Ru$_{4}$CoIr$_{7}$ [C2], -3.6% uniaxial strain along [010] by HSE06 => calculated band gap 0.00 eV
TiVSn$_{2}$S$_{8}$ [P$\bar{3}$m1] by r2SCAN+D3(BJ) => density of states within about 0.4 eV of the Fermi level 0.244 states/eV per atom, spin polarisation near the Fermi level 71.53 %, largest spin moment on one atom 1.265 μB
Os2Sb2TeS [P-1], -1.2% uniaxial strain along [010] by HSE06 => calculated smallest direct gap 1.474 eV
hexagonal delafossite YCuO$_{2}$, -4.5% biaxial strain in the (0001) plane, other dimensions held by HSE06 => mean distance to the nearest neighbour 1.899 Å, shortest distance from Cu to its first shell of neighbours 1.796 Å, longest distance from Cu to its first shell of neighbours 1.796 Å
BaY2Hg4 [Immm] by r2SCAN => volume 28.1 Å³ per atom
Sc$_{5}$SeP$_{4}$ [R$\bar{3}$m] by r2SCAN => volume 19.1 Å³ per atom
Ti$_{2}$CSi MAX phase by PET-OMat-S (machine-learned potential) => volume 13.0 Å³ per atom
Ni$_{5}$Ga$_{3}$ [Cmmm] by PBEsol => formation energy -0.42 eV per atom